Calculated properties

Q: What does PBE+D3 give for monoclinic lanthanum lutetium oxide (space group #12) (uniaxial [010] strain of +0.75%)?
A: The calculated energy gap is 3.91 eV.
Measurements on unstrained LaLuO3 (perovskite, Pnma) find an optical gap of 5.6 eV.

Q: What does PBEsol give for a free-standing 2D crystal of ordered WS1.5Se0.5 (uniaxially strained by +1% along a shortest lattice vector) (remark: doubtful)?
A: The electron affinity χ is 3.57 eV.

Q: What does PBE give for monoclinic MnBiTe3 (space group #12) (remark: doubtful)?
A: The electronic density of states near the Fermi level (within about 0.2 eV) is 0.231 states/eV per atom.

Q: What does LDA give for tetragonal MoGeSi (space group #107) ((001) biaxial strain, ε = +2.4%)?
A: The total energy per atom referenced to zero strain is 21.46 meV atom⁻¹ and the mean biaxial stress (tension positive) is 10.14 GPa.